According to PET-MAD-S 1.6 (machine-learned potential), Cs₂SeI₆ in Fm3̄m has a longitudinal sound speed in the polycrystalline material of 1.898 km s⁻¹, a polycrystalline shear wave velocity of 1.044 km s⁻¹ and a θD^el of 98.39 K.

According to GAM, Ti₄CdAg in Pmmn has a V/N of 18 Å^3/atom.

At the GGA-PBEsol level, VPd in P4/mmm shows a ΔEf of -0.2 eV/atom.

According to r²SCAN, LuGaO₃ in P6₃/mmc has a total-energy difference E − E_C2/m of -126.5 meV/atom.

At the MACE-MPA-0 (machine-learned potential) level, UFe2P2 in P4/nmm shows a V/N of 13 Å^3/atom.

According to SevenNet-l3i5 (machine-learned potential), Zr5In2Sn in I4/mmm has a V/N of 22 Å^3/atom.

According to GGA-PBEsol, HfZr₂TiN₂ in Pm has a DOS near EF (about ±0.2 eV) of 0.480 states/eV per atom.

According to HSE, NaCa3Ta2O9 in P-3m1 (on the lattice of NaBa3Ta2O9) has a DOS near EF (about ±0.4 eV) of 0.437 states/eV per atom.

At the GGA-PBEsol level, PbHg₃S₄ in P4̄3m shows a conduction-band effective mass of 0.52 m₀.

According to PET-OMat-S (machine-learned potential), TiRuO3 in R3c has a V/N of 10 Å^3/atom.

At the GGA-PBEsol level, YLa₃O₆ in R3̄ shows a ΔEf of -3.5 eV/atom.

At the HSE level, Ba₃PtPd₈ in R3̄m shows a V/N of 20 Å^3/atom.

According to r²SCAN, CaLa₂Zn₆ in P6/mmm (+0.75% strain applied along the [0001] axis) has a mean lateral strain ε_lat of -0.179 %.

According to GGA-PBEsol, Cs2KYBr6 in Fm-3m (+3.6% biaxial strain in the (001) plane, other dimensions held) has a conduction-band effective mass of 0.37 m₀.

According to r²SCAN, Ta₂RuSi₂ in P4/mbm has a V/N of 15 Å^3/atom.

According to GGA-PBEsol, Ga₆AlBN₄As₄ in P1 (biaxially strained by +3% in the (001) plane) has a V/N of 16 Å^3/atom.